DFT results

Nb7WCo16 (P-43m, No. 215)
functional: r2SCAN+rVV10
remark: doubtful: it includes the strain energy of another functional's geometry
NbCo2–WCo2 mixing energy (Fd-3m endmembers as reference): 16.59 meV per atom